| Crystal | Space group | Case | Method | Remark | Electron band mass [m_0] | experiment |
|---|---|---|---|---|---|---|
| ZrHfS3Se | P3m1, No. 156 | -1% uniaxial strain along [0001] | PBE+D3(BJ) | - | 0.50 | - |
| cubic silver metaniobate | - | - | r2SCAN | - | 0.41 | - |
| ordered Sc0.5Al0.5N | P3m1, No. 156 | - | PBE | - | 1.02 | - |
| MnSiCO | Cm, No. 8 | -0.75% biaxial strain in the (001) plane | PBE | doubtful | 1.70 | - |
| Al7P2As5 | R3m | -0.5% biaxial strain in the (0001) plane | PBE | doubtful | 0.33 | - |
| Zr2BiLiSe6 | Pmm2, No. 25 | at 0.5 GPa | PBEsol | doubtful | 0.57 | - |
| potassium hexafluoroplatinate | P-3m1, No. 164 | - | PBEsol | doubtful | 3.05 | - |
| ordered InSe0.5S0.5 | P-6m2, No. 187 | - | PBE+D3 | - | 0.09 | - |
| zinc monosulfide | P6_3mc, No. 186 | - | PBE | - | 0.17 | ZnS (hexagonal (C6v)): electron mass 0.28 m_e (single crystal) |
| Al3InP2As2 | Pmm2, No. 25 | +1.6% uniaxial strain along [100] | PBE | - | 0.31 | - |
| ordered Sn1.5Ge1.5N4 | R-3m, No. 166 | +0.75% biaxial strain in the (0001) plane | PBE+D3(BJ) | - | 0.12 | - |
| indium(II) telluride | - | nanosheet | PBE | - | 0.14 | - |
| Al4Ga4P3As5 | Pm, No. 6 | +1.6% uniaxial strain along [010] | r2SCAN | - | 0.20 | - |
| Pb2ZrTiO6 | P4/mmm | - | AM05 | - | 0.76 | - |
| AlBiO3 | R3m, No. 160 | - | LDA (VWN) | - | 0.30 | - |
| ordered Mg0.25Zn0.75O | P3m1, No. 156 | - | vdW-DF-C09 | - | 0.20 | - |
| ordered Ga0.75Al0.25N | Pm, No. 6 | -1.5% biaxial strain in the (001) plane | PBE | - | 0.21 | - |
| PbCu2O2 | I41/amd | - | PBE | - | 0.37 | - |
| VHfO4 | P2_1, No. 4 | - | r2SCAN | doubtful: the gap is so narrow that the bands may be inverted | 4.22 | - |
| B1 potassium fluoride | - | at 8 GPa | PBE | - | 0.53 | - |
| magnesium monoxide | - | +2.4% biaxial strain in the (001) plane, other dimensions held | GLLB-SC | - | 0.40 | - |
| α-GaAsO4 | P3121 | -1.5% biaxial strain in the (11-20) plane | LDA | - | 0.45 | - |
| ordered Ge2.5Si0.5N4 | Pm, No. 6 | -1% uniaxial strain along [010] | LDA | - | 0.33 | - |
| gallium monoselenide | - | nanosheet, +1% uniaxial strain along a shortest lattice vector | LDA | - | 0.14 | - |